alpha-quartz silicon dioxide, Li<sub>i</sub>–Al<sub>Si</sub> center, charge 0, atom: Li with 4 O at 1.91 to 2.00 Å, 1 Al at 2.60 Å and 1 Si at 2.61 Å, part of the defect | r²SCAN | ground-state q<sub>Bader</sub>(Li) 0.86 e
hafnium orthosilicate in No. 141, P<sub>Si</sub>–N<sub>O</sub> center, charge 0, Cs symmetry, local vibrational mode: the highest of 2, mainly a stretch of P-N | PBEsol at r2SCAN's lattice (remark: its lab check passed, but had no case like this) | harmonic wavenumber 1184 cm^-1
a perfect crystal of fcc Cu, pulled normal to (221) at 0 K with the lateral lattice held and no shear, in its smallest cell, which allows no slip, tension positive | r²SCAN | stress along the loading direction at 30% strain 22.4 GPa | stress along the loading direction at 33% strain 21.5 GPa
Ca-doped GaAs (F-43m, 6.25% of Ga sites substituted, 1.4×10²¹ cm⁻³), periodically repeated neutral dopants, lattice constants fixed at the undoped r2SCAN values, no SOC | r²SCAN (remark: the same calculation in HSE06 missed its lab check) | calculated dopant-induced band-gap change ΔE<sub>g</sub> between host-derived band edges 0.060 eV